Computed values

- LiCuAs (F-43m): DFT-PBEsol net magnetization 0.00 μ_B/atom
- CsLiGa2S2Br4 (P1): DFT-HSE06 net magnetization 0.00 μ_B/atom
- Ge1 Se2 Sn1 (P213, No. 198): r2SCANh net magnetization 0.00 μ_B/atom
- RuO2H (P21): DFT-r2SCAN net magnetization 0.00 μ_B/atom
- Rh2Sb (Pnma): DFT-r2SCAN net magnetization 0.00 μ_B/atom
- Nd7Ru8O24 (Pm): DFT-r2SCAN (remark: 4f moments left out) net magnetization 0.28 μ_B/atom
- Cs3KHf2O6 (Ama2): DFT-r2SCAN net magnetization 0.00 μ_B/atom
- Mn2 Nd2 O7 (Fd-3m, No. 227): r2SCAN+U (remark: 4f moments left out) net magnetization 0.55 μ_B/atom